Computed values

Q: What does r2SCAN meta-GGA give for the (201) surface of YPd2Si [Pnma]?
A: The γ_surf is 1.45 J/m^2.

Task: estimate the r2SCAN+rVV10 result for hexagonal CsLuO₂ [P6₃/mmc].
Answer: magnetic moment per atom 0.00 μ_B/atom

Task: estimate the r2SCAN meta-GGA result for CaBe8N6 [I4/mmm].
Answer: calculated density 2.52 g/cc and cohesive energy 5.17 eV per atom

Task: estimate the r2SCAN+rVV10 result for triclinic CaMgP₈ [P1̄].
Answer: mean atomic volume 21.3 Å³/atom

Q: What does DFT (PBEsol) give for a (151) slab of C49 TiSi₂ [Cmcm]?
A: The γ_surf is 1.93 J/m^2.

Task: estimate the r2SCAN meta-GGA result for orthorhombic Ta₃Ru [Immm].
Answer: formation energy -0.28 eV per atom

Task: estimate the DD-r2SCANH with spin-orbit coupling result for monoclinic PbHg₅Cd₁₂Se₆S₁₂ [Cm].
Answer: calculated Eg 1.34 eV

Task: estimate the r2SCAN+rVV10 result for monoclinic NaLaSe₂ [C2/m].
Answer: rigidity modulus 24 GPa and elastic modulus 60 GPa

Task: estimate the r2SCAN meta-GGA result for a (001) slab of tetragonal Mg₅RhPd₅Pb [P4/mmm].
Answer: γ_surf 0.70 J/m^2

Q: What does HSE06 hybrid DFT give for orthorhombic CaAgAsO₄ [Cmcm]?
A: The magnetic moment per atom is 0.00 μ_B/atom.

Q: What does HSE06 with spin-orbit coupling where it matters, averaged at 300 K, over all directions give for monoclinic MgZnBe₂Te₄ [P2₁]?
A: The average hole effective mass (HSE06) is 0.54 m0.

Task: estimate the HSEsol result for K2TlSc3O6 [C2/m].
Answer: magnetic moment per atom 0.00 μ_B/atom

Task: estimate the HSE06 with spin-orbit coupling where it matters, over all directions result for orthorhombic Al₄Ge₃O₁₂ [P2₁2₁2] (carriers: electrons).
Answer: conduction-band effective mass 0.41 m0

Q: What does r2SCAN+rVV10 give for a (011) slab of orthorhombic Sc₂TeS₂ [Immm]?
A: The E_vac − E_VBM is 5.76 eV.

Q: What does r2SCAN meta-GGA give for orthorhombic NaCa₅Nb₆O₁₉ [Cmc2₁]?
A: The formation energy is -3.05 eV per atom.

Task: estimate the r2SCAN+rVV10 result for triclinic Bi₈Ge₆O₂₃ [P1].
Answer: calculated density 7.25 g/cc, energy relative to competing phases 31 meV/atom and cohesive energy 4.58 eV per atom